Calculated properties

When the step with initial state cyclo[C(CH(CH2)2)CHCC(CH3)(O)CHCH]* and final state cyclo[C(CH(CH2)2)CCHC(CH3)(O)CCH]* + H* on Ru (10-15) is calculated with rev-vdW-DF2, the C-H distance in the transition state (breaking bond) is 1.62 Å, the magnitude of the transition state's imaginary frequency (rigid slab) is 938 cm-1, the net Bader charge on the adsorbate in the transition state is -1.64 e and the zero-point correction to the forward barrier is -0.17 eV. We ran rev-vdW-DF2 on the reaction Mo(N(CH3)2)4* → Mo(CH3NCH2)(N(CH3)2)3* + H* on Mo(110) and found that its C-H distance in the transition state (breaking bond) is 1.51 Å, its magnitude of the transition state's imaginary frequency (rigid slab) is 1071 cm-1, its net Bader charge on the adsorbate in the transition state is -0.82 e and its zero-point correction to the forward barrier is -0.15 eV.